Calculated properties

crystal	symmetry	system	method	remark	E_form [eV]
cadmium mercury zinc sulfide (Cd₂Hg₃ZnS₆)	P3m1, No. 156	V_Hg× defect (site 2 of 3), relative to the pure elements, supercell of 48 atoms	vdW-DF-cx	doubtful: it includes the strain energy of another functional's geometry	2.93